## HfO2(-111) (monoclinic, hydroxylated, 2.3 terminal OH nm⁻² + 2.3 bridging OH nm⁻²), Cl atom (bonded to Hf; one of 2 alike) of intact adsorbed HfCl4, surface concentration Γ = 0.76 nm⁻²
HSE06 ΔSCF on r2SCAN+rVV10 geometries results
remark: its lab check passed, but had no case like this; partly dissociated, with a bond stretched by over 18%; at best metastable, as a reacted form is lower; a bond of the surface opens
Cl 2p3/2 XPS binding energy referred to the vacuum level of the surface before adsorption and calibrated to a single measured peak: 203.20 eV

## α-cristobalite SiO2(101) with 4.9 single silanols per nm², Cl atom (in Cl2HHfS; bonded to Hf; one of 2 alike) of the adsorbed product of the step O-HfCl3* + H2S → O-HfCl2(SH)* + HCl (earlier: HfCl4 binds at O-H and loses Cl as HCl), coverage 0.61 per nm²
HSE06 ΔSCF on r2SCAN+rVV10 geometries results
remark: its lab check passed, but had no case like this; the product may have lower forms
Cl 2p3/2 XPS binding energy referred to the vacuum level of the surface before adsorption and calibrated to a single measured peak: 204.65 eV

## CoSi2(111) (bare, Si-Co-Si termination), Cl atom (in Cl3Ti; bonded to Ti) of reacted TiCl4 (split into Cl3Ti (on Co and Si) and Cl (on Co and Si)), surface concentration Γ = 0.91 nm⁻²
r2SCAN ΔSCF on r2SCAN+rVV10 geometries results
remark: its lab check passed, but had no case like this; other products may be lower
binding energy Eb of the chlorine 2p3/2 level with respect to the Fermi energy after calibration to one experimental line: 197.73 eV

## clean RuAl(110), Cl atom (in Cl3W; bonded to W; one of 2 alike) of reacted WCl5 (split into Cl3W (on Al and Ru) and 2 × Cl (on Al and Ru)), surface concentration Γ = 1.00 nm⁻²
RPBE ΔSCF on r2SCAN+rVV10 geometries results
remark: its lab check passed, but had no case like this; other products may be lower
binding energy Eb of the chlorine 2p3/2 level with respect to the Fermi energy after calibration to one experimental line: 198.79 eV

## uncovered (0001) face of ruthenium, Cl atom (bonded to Hf, and to Ru of the surface; one of 3 alike) of intact adsorbed HfCl4, surface concentration Γ = 0.99 nm⁻²
r2SCAN ΔSCF on r2SCAN+rVV10 geometries results
remark: its lab check passed, but had no case like this
binding energy Eb of the chlorine 2p3/2 level with respect to the Fermi energy after calibration to one experimental line: 198.57 eV

## clean NiAl(110), Cl atom (in Cl3Si; bonded to Si; one of 2 alike) of reacted SiCl4 (split into Cl3Si (on Al and Ni) and Cl (on Al and Ni)), surface concentration Γ = 1.08 nm⁻²
PBEsol ΔSCF on r2SCAN+rVV10 geometries results
remark: its lab check passed, but had no case like this; other products may be lower
binding energy Eb of the chlorine 2p3/2 level with respect to the Fermi energy after calibration to one experimental line: 199.11 eV

## uncovered (110) face of molybdenum, Cl atom (in Cl3Hf; bonded to Hf, and to Mo of the surface; one of 2 alike) of the adsorbed product of the step HfCl4 → HfCl3* + Cl*, surface concentration Γ = 0.89 nm⁻²
r2SCAN ΔSCF on r2SCAN+rVV10 geometries results
remark: its lab check passed, but had no case like this; the product may have lower forms
binding energy Eb of the chlorine 2p3/2 level with respect to the Fermi energy after calibration to one experimental line: 199.20 eV

## OH-terminated amorphous Al2O3 (7.2 OH nm⁻²), Cl atom (bonded to In, and to Al of the surface) of intact adsorbed InCl3, surface concentration Γ = 0.90 nm⁻²
r2SCAN ΔSCF on r2SCAN+rVV10 geometries results
remark: its lab check passed, but had no case like this; one small patch, and a learned potential made the glass; the surface is metastable, as it has a lower form; a bond of the surface opens
Cl 2p3/2 XPS binding energy referred to the vacuum level of the surface before adsorption and calibrated to a single measured peak: 203.59 eV

## uncovered (110) face of tungsten, Cl atom (in Cl3MoO; bonded to Mo, and to 3 W of the surface) of the adsorbed product of the step MoOCl4 → MoOCl3* + Cl*, surface concentration Γ = 0.88 nm⁻²
PBEsol ΔSCF on r2SCAN+rVV10 geometries results
remark: its lab check passed, but had no case like this; not fully relaxed in its magnetic state; the product may have lower forms
binding energy Eb of the chlorine 2p3/2 level with respect to the Fermi energy after calibration to one experimental line: 199.69 eV

## Ge(100)(2×1) with 0.5 ML OH and 0.5 ML H paired on each dimer, with OH confined to one side of the row, Cl atom (in BCl2; bonded to B; one of 2 alike) of the adsorbed product of the step O-H* + BCl3 → O-BCl2* + HCl, surface concentration Γ = 0.78 nm⁻²
r2SCAN ΔSCF on r2SCAN+rVV10 geometries results
remark: its lab check passed, but had no case like this; the product may have lower forms
Cl 2p3/2 XPS binding energy referred to the vacuum level of the surface before adsorption and calibrated to a single measured peak: 204.75 eV

## amorphous InGaZnO4 with 6.9 OH per nm², Cl atom (bonded to Zr; accepting an H bond from O; Cl-Zr 2.44 Å) of intact adsorbed ZrCl4, coverage 0.86 per nm²
HSE06 ΔSCF on r2SCAN+rVV10 geometries results
remark: its lab check passed, but had no case like this; one small patch, and a learned potential made the glass; the surface is metastable, as it has a lower form; a bond of the surface opens
Cl 2p3/2 XPS binding energy referred to the vacuum level of the surface before adsorption and calibrated to a single measured peak: 202.44 eV

## clean (010)-oriented NiSi surface (Pnma convention, b shorter than a and c), Cl atom (in Cl2HSi; bonded to Si) of reacted SiHCl3 (split into Cl2HSi (on Ni and Si) and Cl (on Si)), surface concentration Γ = 0.89 nm⁻²
PBEsol ΔSCF on r2SCAN+rVV10 geometries results
remark: its lab check passed, but had no case like this; the thin slab distorts; the surface is metastable, as it has a lower form; other products may be lower
binding energy Eb of the chlorine 2p3/2 level with respect to the Fermi energy after calibration to one experimental line: 199.48 eV